We ran HSE06-D3(BJ)//r2SCAN+rVV10 on the reaction Si* + F* + Hacnac(g) → Si(acnac)* + HF(g) (acnac = 4-iminopent-2-en-2-olate) at a top Si atom (originally bonded to 3 O and 1 F) on crystalline SiO2 in the α-cristobalite form, (101) face, with 4.9 F atoms/nm² (simulation cell with a 1.63 nm² cross-section parallel to the surface) (remark: not checked against measurements) and found that its reaction energy of the ligand's uptake is 0.20 eV.

We ran HSE06 (relaxed in HSE06) on interstitial oxygen in amorphous indium gallium zinc oxide (In:Ga:Zn = 2:1:1) (site hosting a peroxo group at defect charge 0, one O bound to two In (2.25, 2.34 Å) and the other to three In (2.23, 2.29, 2.30 Å)) (remark: a learned potential made the glass; not checked against measurements, and a related check on crystals missed; one site in one model; a lower form of another sort isn't counted) and found that its effective correlation energy U is -0.79 eV.

When the reaction Ni(tmeda)Cl2* + H* → Ni(tmeda)Cl* + HCl* on Si-terminated NiSi2(111) (tmeda: tetramethylethylenediamine) is calculated with harmonic transition-state theory on optB88-vdW//rev-vdW-DF2 (remark: the same calculation in rev-vdW-DF2 missed its lab check on barriers; a lower path, on which other bonds change too, may exist; only an estimate, as no saddle converged; further bonds break past the saddle), the base-10 logarithm of the per-site forward rate constant in s⁻¹ at 200 °C and unit coverages is 5.9, the base-10 logarithm of the per-site forward rate constant in s⁻¹ at 300 °C and unit coverages is 7.3, the base-10 logarithm of the per-site forward rate constant in s⁻¹ at 400 °C and unit coverages is 8.2 and the log10 of the reverse rate constant in s⁻¹ at 300 °C, per site at unit coverages is 3.9.

When tetragonal (P42/nmc) ZrO2 with Gd on 6.25% of the cation sites and compensating vacancies on 1.56% of the O sites (clamped to the polar phase's (001) plane at 0% biaxial strain, in its own lowest orientation, one quasi-random Zr30Gd2O63 cell) is calculated with r2SCAN+rVV10 (remark: this method missed its lab check), the tr(ε^S)/3 (static, relative) is 47.0, the static permittivity normal to the film at fixed strain, with its fourfold axis in the film's plane is 61.3, the minimum principal static dielectric constant (clamped, constant strain) is 20.3, the intermediate principal value of the clamped static dielectric tensor is 54.1 and the ε_max^S (static, largest principal value) is 66.5.

We ran DFT-r2SCAN on polar Pca2₁ HfO2 containing Ca on 3.12% of cation sites together with compensating O-site vacancies on 1.56% of O sites ((001) film, +2% biaxial strain, Hf31CaO63 SQS cell, single domain, axis 1 = long axis, axis 3 ∥ P (fluorite reference)) (remark: not checked against measurements) and found that its elastic stiffness coefficient c11 (Voigt notation) is 213 GPa, its elastic stiffness coefficient c22 (Voigt notation) is 363 GPa, its elastic stiffness coefficient c33 (Voigt notation) is 357 GPa, its elastic stiffness coefficient c23 (Voigt notation) is 104 GPa, its elastic stiffness coefficient c13 (Voigt notation) is 55 GPa and its elastic stiffness coefficient c12 (Voigt notation) is 60 GPa.

We ran PBEsol at r2SCAN's lattice on the complex formed by a substitutional Ge dopant and C in an interstitial position in c-Si (charge +1, Cs symmetry, local vibrational mode: the 2nd highest of 2) and found that its harmonic mode frequency ω (64-site supercell, Brillouin zone sampled at one point) is 893 cm-1.

We ran DD-r2SCAN on a N-site vacancy in β-Si3N4 (minimum-energy configuration at every charge state) (remark: not checked against measurements) and found that its (+1/0) level relative to the valence band maximum is 3.38 eV, its shift per unit pressure of the (+1/0) defect level measured from the valence band edge, ET − EV is 5 meV/GPa and its pressure coefficient of the (+1/0) transition level relative to the conduction band, as depth below the CBM is 9 meV/GPa.

When an O atom (bonded to 2 In and 2 Zn at 1.91 to 2.26 Å) in amorphous In-Ga-Zn-O (In:Ga:Zn = 4:2:3) (quenched, defect-free, sample ID 5) is calculated with r2SCAN with semicore states (remark: such values missed their lab check; a learned potential made the glass), the NQCC C_Q for ¹⁷O is 1.94 MHz.

When gaseous Pt(OAc)⁺ (singlet, cation of: (acetato)platinum) is calculated with ωB97X-D3(BJ), the Pt–O distance (center to ligand) is 1.959 Å and the bond angle ∠(O–Pt–O) is 66 degrees.

We ran PBEsol ΔSCF on r2SCAN geometries on the complex formed by a Si substitutional on Hf and H in an interstitial position in baddeleyite-type HfO2 (charge -1, atom: Si with 1 H at 1.40 Å and 3 O at 1.63 to 1.66 Å, part of the defect) (remark: such values missed their lab check; the frozen core may make Si's shifts 10 to 20% too large) and found that its Si 2p binding energy minus that of silicon substituting for hafnium in charge state 0 is -1.57 eV.

When an extra Al atom in amorphous Ga2O3 (charge +1, mean over cells) is calculated with PBEsol on r2SCAN geometries (remark: not checked against measurements; a learned potential made the glass; charge or spin leaves the guest in some cells; a lower path may be missing), the migration barrier over 10 Å from the lowest-energy site is 3.16 eV.

We ran optB88-vdW//rev-vdW-DF2 on the reaction CH2CC* → CHCC* + H* on Sc/Si-terminated ScSi(010) (axes c < a < b) (remark: not checked against measurements; the program warned about an electronic state) and found that its surface reaction energy ΔE, each adsorbate in its own cell is 0.17 eV.

We ran ωB97X-D3(BJ) on gaseous LaCp3⁻ (doublet, anion of: tris(cyclopentadienyl)lanthanum) and found that its charge on the La atom from Hirshfeld population analysis (HPA) is 0.42 e, its q_Hirshfeld per Cp ligand is -0.47 e, its net Hirshfeld spin population at the La site is 0.63 and its Hirshfeld spin population on each cyclopentadienyl ligand is 0.12.

When ZrO2 + 6.25 at.% Si (cation basis), orthorhombic Pbca, antipolar (+2% biaxial strain relative to the polar phase's (111) plane, lowest-energy orientation for this phase, one Zr30Si2O64 SQS cell) is calculated with HSE06 on r2SCAN+rVV10 geometries (remark: not checked against measurements), the total energy minus that of the monoclinic film is 55.9 meV per formula unit.

We ran PBEsol ΔSCF on r2SCAN+rVV10 geometries on a hydroxylated α-Al2O3(0001) slab carrying 15.3 bridging OH groups per square nanometer of surface and found that its O 1s core ionization energy at an interior site around 4 Å deep (from the vacuum level, calibrated to one experimental peak) is 534.34 eV.

We ran r2SCAN+rVV10 on a lone nitrogen adatom on monolayer MoS2 (remark: not checked against measurements; the adatom is metastable, as it's lower once it enters or rearranges the surface) and found that its adatom adsorption energy, E_ads = E(slab+atom) − E(slab) − E(atom) is -1.121 eV.

When F in an interstitial position in cubic ZrN (#225) (most stable position, F coordination: 4 Zr + 4 N, F source: F2(g)) is calculated with DFT-r2SCAN (remark: not checked against measurements), the dissolution energy neglecting zero-point vibrations is -0.25 eV and the heat of solution with zero-point correction is -0.18 eV.

We ran ωB97M-V//ωB97X-D3(BJ) on the gas-phase dissociative electron attachment e⁻ + HfH(NMe2) → Hf(NMe2) + H⁻ (remark: not checked against measurements; the spin-orbit correction may lower a closed shell slightly too much) and found that its Eth (thermochemical, 0 K) is 2.14 eV.

When antipolar orthorhombic (Pbca) ZrO2 doped with 18.8 cat.% Lu, charge-compensated by oxygen vacancies on 4.69% of the O sites (relaxed lattice parameters and positions (zero stress), one Zr26Lu6O61 SQS, no configurational averaging) is calculated with DFT-PBEsol (remark: not checked against measurements; a more distorted form of the stress-free antipolar phase is lower), the minimum pseudocubic lattice parameter is 5.097 Å, the length of the middle pseudocubic axis is 5.112 Å and the pseudocubic long-axis length is 5.230 Å.

When the first transition state for Si-N bond cleavage by HF with H3O⁺ in the SiCN cluster model Si(OH)3-NHCH3 in water (3 further explicit waters, etchant at 1 mol/L, its parts already together, associative path; at this point: Si-F forms and H transfer) is calculated with B3LYP-D4/C-PCM, the Si(central)–N(leaving) bond length is 1.868 Å, the imaginary frequency (absolute value) is 178 cm-1, the length of the forming Si–F bond is 2.389 Å and the angle θ between the incipient bond and the bond to the leaving group (LG) is 173 degrees.

We ran ωB97M-V//ωB97X-D3(BJ) on gaseous HfCl2(NSi2H6) (name: dichloro(disilylamido)hafnium) (remark: not checked against measurements) and found that its adiabatic ionization energy (rearranged cation) is 6.27 eV.

We ran harmonic transition-state theory on RPBE//rev-vdW-DF2 on the reaction HMe-amd* → Me-amd* + H* on Ru/Si-terminated CsCl-type RuSi(110) (HMe-amd: N,N'-dimethylacetamidine, Me-amd: N,N'-dimethylacetamidinate) and found that its log10 k_fwd (s⁻¹) at 200 °C is 4.8, its log10 k_fwd (s⁻¹) at 300 °C is 6.1, its log10 k_fwd (s⁻¹) at 400 °C is 7.0, its log10 of the reverse rate constant in s⁻¹ at 300 °C, per site at unit coverages is 5.3 and its log10 of the reactive uptake coefficient per gas-surface collision at T = 300 °C is -11.1.

When a single Co adatom on Co(0001) with Au in a quarter of its top layer is calculated with r2SCAN+rVV10 (remark: not checked against measurements; the added element's arrangement is assumed), the surface migration energy by the hopping mechanism, easiest direction is 0.549 eV.

We ran DFT-r2SCAN on rhombohedral LiTaO3 (#161) (LiNbO3 structure, under uniaxial tensile stress along [0001]) (remark: past the first instability in r2SCAN) and found that its minimum eigenvalue of the acoustic tensor at 15% tensile strain is -15.3 GPa and its minimum eigenvalue of the acoustic tensor at 17.5% tensile strain is -37.9 GPa.

We ran rev-vdW-DF2 on scission of surface-bound O2 to 2 surface-bound O atoms on the Co/Si termination of CoSi2(110) (remark: it probably has a faster way to split) and found that its breaking O–O bond length in the transition state is 1.62 Å, its abs(ν_imag) at the TS, rigid slab is 328 cm-1, its net Bader charge on the adsorbate in the activated complex is -1.75 e and its ZPE correction to Ea,fwd is -0.03 eV.

When one Re atom on a free-standing pristine PtS2 monolayer with the octahedral 1T structure is calculated with rev-vdW-DF2 on r2SCAN+rVV10 geometries (remark: the same calculation in r2SCAN+rVV10 missed its lab check; may not be converged; a second code binds it more weakly), the binding energy at the global-minimum site with respect to the free atom, positive if bound is 5.26 eV and the ETS (through-sheet penetration, free atom = 0) is -3.66 eV.

We ran r2SCAN+rVV10 on ZrO2 (polar orthorhombic, Pca2_1) co-doped with Gd on 6.25% and Ga on 6.25% of cation sites, with charge-compensating vacancies on 3.12% of the O sublattice (zero stress, single Zr28Gd2Ga2O62 SQS, single domain, axis 1 ∥ long axis, axis 3 ∥ P (fluorite reference)) (remark: not checked against measurements) and found that its elastic stiffness coefficient c44 (Voigt notation) is 65 GPa, its elastic stiffness coefficient c55 (Voigt notation) is 39 GPa and its elastic stiffness coefficient c66 (Voigt notation) is 69 GPa.

When the reaction BH3(g) → BH2* + H* (dissociative adsorption; BH2 goes to the As atom and H to the Si atom) at the two atoms of one dimer (bare Si and bare As) on 2×1-reconstructed clean Si(001) (cell cross-section 2.36 nm² parallel to the surface) is calculated with RPBE//r2SCAN+rVV10 (remark: r2SCAN+rVV10 missed its lab check on barriers; a barrierless path may exist; a higher saddle may lie on the way; the saddle may be that of another motion), the ΔETS with reactants at infinite separation as reference is -0.53 eV.

When polar orthorhombic (Pca21) ZrO2 with Y on 3.12% of the cation sites and F on 1.56% of the anion sites (stress-free, one quasi-random Zr31YO63F cell, lowest unconstrained path found for polarization reversal in 32 formula units) is calculated with DFT-PBEsol (remark: not checked against measurements; its saddle is one of uniform reversal), the polarisation switching barrier is 39.5 meV per formula unit.

When the reaction NH3(g) → N(surface) + 3/2 H2(g) on initially unpassivated aluminum (111) surface with nitrogen adsorbed to an areal density of 3.6 atoms/nm² (simulation cell with a 0.83 nm² cross-section parallel to the surface) is calculated with RPBE//r2SCAN+rVV10 (remark: r2SCAN+rVV10 missed its lab check; a rebuilt layer, which a real surface needn't reach), the mean ΔE_rxn from zero up to this coverage is -0.23 eV.

We ran rev-vdW-DF2 on the band of the bend of GeH bonded to three Ge (4 modes per cell) at the reacting site before the step H2S(g) → SH* + H* (at two bonded surface atoms (bare Ge and bare Ge)) on Ge(110) covered with hydrogen except at the reacting site (cell covering 1.4 square nanometres) and found that its harmonic band position averaged over modes with intensities as weights is 539 cm-1.

When an O atom (of a hydroxyl; neighbours In at 2.13 Å (which has 5 O), In at 2.19 Å (6 O); H at 0.979 Å; 0.98 Å from the defect) at interstitial H (charge +1; as a hydroxyl; nearest metals Zn at 2.3 Å, In at 2.5 Å, In at 2.6 Å, Ga at 2.8 Å and Zn at 3.0 Å) in amorphous InGaZnO4 (1 eV broadening, energy scale calibrated to ZnO's measured peak) is calculated with LAK with a full core hole on r2SCAN geometries (remark: such values missed their lab check; a learned potential made the glass), the O K-edge absorption onset at a cross section of 0.25 Mb is 533.32 eV, the E_centroid (O K-edge XAS, 528–548 eV) is 539.02 eV, the position of the 1st of 2 absorption peaks at the O K edge is 535.6 eV and the hν at the 2nd of 2 O K-edge absorption maxima is 540.0 eV.